{"compound": "unpassivated InAs(110) surface", "system": "etch step *InCl + HCl(g) → *InCl-Cl + H (on 1 As), where Cl is shared with In (HCl splitting its H-Cl bond; once the site has reacted with 1 HCl), supercell cross-section 1.57 nm²", "method": "r2SCAN+rVV10", "equilibrium length of the product's new In-Cl bond [angstrom]": 2.56}